Simulation summary

r²SCAN+rVV10 gives the reaction Si-C + H2S → Si-SH + H-C of one molecule with one Si-C bond in amorphous SiOCN containing 11 atomic percent hydrogen (modeled as Si$_{40}$O$_{40}$N$_{18}$C$_{10}$H$_{14}$) (at one 1.98 Å bond picked for a low transition state and for a low product, with the attacked Si bonded to 2 O, 1 N and 1 C, and the leaving C to 2 H and 2 Si at angles of 97°, 109° and 140° to the bond, before the molecule comes) (remark: the glass is a bond-switching model) a Bader charge of the attacked Si of 3.04 e and a Bader charge of the leaving C of -1.33 e.

r²SCAN+rVV10 predicts that the reaction Si-Si + H2 → Si-H + H-Si of one molecule with one Si-Si bond in non-crystalline SiOₓ of composition x = 1.75 (Si$_{40}$O$_{70}$ cell) (molecule next to the bond, unreacted, typical Si–Si bond of 2.35 Å (attacked Si: 3 O, 1 Si, leaving Si: 3 O, 1 Si at 105°, 112°, 116° to the bond)) (remark: the glass is a bond-switching model) has a Bader charge of the attacked Si of 2.54 e, a Bader charge of the leaving Si of 2.44 e, a Bader charge of the molecule's attacking H of 0.01 e and a Bader charge of the transferred H of 0.00 e.

r²SCAN+rVV10 predicts that the reaction Si-H + HCl → Si-Cl + H2 of one molecule with one Si-H bond in hydrogenated a-Si containing 10 atomic percent hydrogen (represented by H$_{12}$Si$_{108}$) (at one 1.49 Å bond picked for a low transition state, with the attacked Si bonded to H at 1.49, Si at 2.40, Si at 2.44 and Si at 2.47 Å, and the leaving H to 1 Si, before the molecule comes) (remark: a learned potential made the glass) has a Bader charge of the attacked Si of 0.69 e and a Bader charge of the leaving H of -0.62 e.

r²SCAN+rVV10 predicts that the reaction Si-C + HCl → Si-Cl + H-C of one molecule with one Si-C bond in a-SiCN:H with 21 at.% H (modeled as Si$_{46}$N$_{32}$C$_{26}$H$_{28}$) (at one 1.92 Å bond picked as typical, with the attacked Si bonded to 1 H, 1 N and 2 C, and the leaving C to 4 Si at angles of 97°, 111° and 119° to the bond, before the molecule comes) (remark: the glass is a bond-switching model) has a Bader charge of the attacked Si of 2.80 e and a Bader charge of the leaving C of -2.66 e.